First-principles data

hybrid DFT (HSE06) predicts that AsBaHfO8P in Cm, no. 8 has a mixing enthalpy with respect to C2/m BaHfP2O8 and C2/m BaHfAs2O8 of 4.766 meV per atom.